Simulation summary

splitting of an adsorbed N₂H₄ molecule into 2 NH₂ adspecies on Ru(101̄1) / r2SCAN+rVV10//rev-vdW-DF2 (remark: the same calculation in rev-vdW-DF2 missed its lab check) / energy barrier for the surface reaction from the adsorbed initial state: 0.44 eV / transition-state energy referenced to the vapor-phase reactant: -1.56 eV
interface of SiO₂ on Si₀.₅Ge₀.₅(001) (strained to match Si) with a nearby Si dangling bond whose three back bonds go to Ge, O and Si, in the Si₀.₅Ge₀.₅, 0.7 Å away from interface 2 / HSE06 hybrid DFT (remark: one site in one model) / total spin moment in charge state +1: 0.00 μB / nearest-neighbor distance of the Si atom, to O, charge state +1: 1.592 Å / intrinsic atomic orbital (IAO) partial charge of Si in charge state +1: 0.89 e
fragmentation of a free B(SiH₃) molecule into B⁺ + SiH₃⁻ by inelastic electron scattering / CCSD(T)//ωB97X-D3(BJ) (remark: not checked against measurements; a structure keeps a stray imaginary mode) / thermochemical threshold at 0 K: 9.38 eV
non-crystalline SiO₂ carrying 4.1 Si-CH₃ terminations per nm² of surface, Al atom (in C4H10Al; bonded to 2 C, and to O of the surface) of reacted AlEt3 (split into C4H10Al (on O) and C2H5 (on Si)), adsorbed at an areal density of 0.69/nm² / HSE06 ΔSCF on r2SCAN+rVV10 geometries (remark: not checked against measurements; one small patch, and a learned potential made the glass; other products may be lower) / XPS chemical shift of Al 2p3/2 relative to aluminum bonded to 3 C in gaseous triethylaluminum (TEA): 0.25 eV
atomic O adsorbed on aminated monoclinic HfO2(001), with 3.8 bridging NH2 and 3.8 bridging OH per nm², coverage 0.95 per nm² / r2SCAN+rVV10 (remark: the surface is metastable, as it has a lower form; at best metastable, as a reacted form is lower in r2SCAN+rVV10; a bond of the surface opens) / adsorption-induced deformation energy of the surface: 1.03 eV / ΔE_int of the deformed adsorbate and slab: -4.12 eV / nonlocal dispersion contribution to the adsorption energy: -0.07 eV / ΔZPE of adsorption: 0.10 eV / top harmonic vibrational wavenumber of the adsorbate: 1053 cm⁻¹
amorphous phase of InGaZnO₄ (3 K/ps quench), In atom (bonded to 6 O; to 5 O without the defect; 3.92 Å from the defect) at an O vacancy (charge +2; the missing O was bonded to 2 Ga and 1 Zn; nearest metals Ga at 1.9 Å, Zn at 1.9 Å, Ga at 2.0 Å, Zn at 3.2 Å and Zn at 3.3 Å) / LAK on r2SCAN geometries (remark: such values missed their lab check, which had only other elements; a learned potential made the glass) / C_Q(¹¹⁵In): 175 MHz
fluorinated wurtzite ZnO(10-10), with 11.9 F per nm², surface Zn atom (bonded to 3 O, and to Cl of the adsorbate; 2.6 Å below the adsorbate-free surface's top heavy atom) beside reacted MoO2Cl2 (split into ClMoO2 (on F, O and Zn) and Cl (on Zn)), adsorbed at an areal density of 0.75/nm² / r2SCAN ΔSCF on r2SCAN+rVV10 geometries (remark: its lab check passed, but had no case like this; the surface is metastable, as it has a lower form; its calibration, in a metal, may not carry over; other products may be lower) / Zn 2p3/2 XPS binding energy referred to the vacuum level of the surface before adsorption and calibrated to a single measured peak: 1028.13 eV
Si-O bond cleavage in SiF₃-OB(OH)₂ (a borosilicate glass cluster model) by HF with H₃O⁺ in aqueous solution, 1 M pre-complexed etchant, +3 explicit H2O, associative route, alternative to the lowest route found / LC-ωPBE-D3(BJ)/SMD//B3LYP-D4 (remark: this method missed its lab check) / overall free-energy barrier ΔG‡ (25 °C, largest climb from the reactants or any earlier minimum): 52.7 kJ mol⁻¹
reaction of H₂O₂ with GeHF₂(GeH₃) in water to give H₂O and GeHF₂(OGeH₃), un-ionized molecules at 1 M in pure water, without explicit solvation / ωB97M-V/SMD//B3LYP-D4 (remark: checked against only a few measurements) / reaction free energy at 25 °C: -366.8 kJ mol⁻¹ / change in electronic energy on reaction: -381.5 kJ mol⁻¹
bare Pt(111), ordered monolayer of the thiol C8H18S (R-SH → RS* + ½ H2, R = octyl), 4.28 molecules per nm², 2 per cell / optB88-vdW on rev-vdW-DF2 geometries (remark: this kind of calculation missed its lab check; such changes were mostly too negative; noisy by about 0.05 eV) / Φ_coated − Φ_uncoated: -2.18 eV
CH2CH2CCCHCHC adsorbed on Ir(211) / rev-vdW-DF2 (remark: this method missed its lab check) / E_form using CH₄ gas and H₂ gas as references: 5.65 eV
ZrO₂ (space group P4₂/nmc), interstitial iron (Feᵢ) / DD-RSH-CAM (remark: a lower state may be missing; a further charge may be stable; this method missed its lab check) / maximum stable charge state, q_max: 6 e / minimum stable charge state: 0.00 e
bare Cu(111), butyltrihydroxysilane adsorbed, 0.88 nm² cell / rev-vdW-DF2//r2SCAN+rVV10 (remark: this method missed its lab check on desorption; crowded by its periodic images) / adsorption energy for molecular (undissociated) adsorption, negative if favourable: -0.82 eV
amorphous sp²-bonded BN, one Ne atom / r2SCAN on r2SCAN+rVV10 geometries (remark: not checked against measurements; the glass is a bond-switching model) / median permeation activation energy EP (5 cells, maximum along the most favorable pathway through the glass, measured from the free gas): 1.71 eV
polar orthorhombic HfO₂ (space group 29) with a cation-site C fraction of 6.25%, zero external stress, single Hf₃₀C₂O₆₄ SQS cell, concerted ferroelectric switching by O migration across the cation layers via Pbcm / r2SCAN+rVV10 / mean anion displacement relative to the cations: 0.738 Å / path-averaged Z* per anion: -2.02 e
Ta2N (space group P-31m), H migration by the interstitial mechanism, at the highest saddle for diffusion within the (001) plane, H next to 3 Ta and 1 N / r2SCAN meta-GGA (remark: rough, from a coarse k-mesh) / relaxation volume ΔV_rel: 2.4 Å^3